Computed values

Compound	Symmetry	Functional	Atomic volume [Å³/atom]
LuZn₈Co₁₅S₃₂	R3m	r²SCAN	16.2
Li₈Ti₁₂B₃₂F	R3m	r²SCAN	9.4
LiNi₄Zn₄GaGe₂	Imma	r2SCAN+rVV10	12.9
Sc₇Ta₂N₁₁	P4/mmm	r2SCAN+rVV10	11.3